ordered FeSi0.5Ge0.5 in P4/mmm, no. 123 | PET-OMat-S (machine-learned potential) | max. Γ phonon freq. (computed cell) 334.4 cm⁻¹ | energy relative to the composition-weighted average of FeSi and FeGe in their Pm-3m forms 38.33 meV/atom
LaAgCdSb2 in P3m1, +1.5% shear strain between [11-20] and [1-100] | rev-vdW-DF2 | calculated direct gap Eg,dir 0.507 eV